Compound & Case & Functional & Remark & ¹⁷O C_Q [MHz] \\
\hline
InGaZnO$_{4}$ in the amorphous state & O atom (bonded to 2 In and 2 Ga; 3.98 Å from the defect) at interstitial H (charge -1; as H on metal; nearest metals Ga at 1.8 Å, In at 2.0 Å, Ga at 2.9 Å, In at 2.9 Å and In at 3.0 Å) & LAK on r²SCAN geometries & such values missed their lab check; a learned potential made the glass; usually not the lowest form at this charge; the sign means little, as η is near 1 & 2.44 \\